According to HSE06-D3(BJ)//r2SCAN+rVV10, a neutral S atom on Ge's site in H-covered Ge(111) (1.25 nm² cell) (remark: r2SCAN+rVV10 missed its lab check; includes a rearrangement of the surface) has a segregation energy from the eighth atomic layer to the second atomic layer (negative if favourable) of -0.56 eV, an E_seg(8→3) (negative = favourable) of -0.04 eV and an energy of segregation from the 8th to the 4th atomic layer (negative when favoured) of 0.00 eV.